Computed values

formula & space group & system & method & remark & result \\
\hline
InAlAsBi(11$\bar{2}$0) slab & R3m & 15.6 Å film & DFT-PBE & - & EA 4.3 eV \\
MgSn$_{2}$O$_{3}$ & P2$_{1}$/m & - & DFT-PBE & - & calculated E$_{g}$ 1.0 eV \\
B$_{2}$NP(11$\bar{2}$0) slab & R3m & 7.3 Å film & PET-OMAD-S (machine-learned potential) & - & surface energy γ 0.8 J/m² \\
In$_{4}$NP$_{2}$Sb & P$\bar{4}$m2 & Ge on the P site, 1 in 8 & WC & - & density of states within about 0.4 eV of the Fermi energy 0.147 states/eV per atom \\
B20 NiSi & P213 & (001) surface, 4.5 Å film & DFT-r2SCAN & doubtful: it includes the strain energy of another functional's geometry & surface energy γ 1.0 J/m² \\
Al$_{3}$PAs$_{2}$(11$\bar{2}$0) slab & P3m1 & 4.0 Å film & DFT-r2SCAN & - & calculated E$_{g}$ 2.5 eV \\
HfTiN$_{2}$ & P$\bar{6}$m2 & - & SevenNet-0 (machine-learned potential) & - & volume per atom 11 A^3/atom \\
SnC (tin carbide) & - & nanosheet & DFT-PBEsol & - & average in-plane Young's modulus Y$_{2D}$ 98.99 N/m \\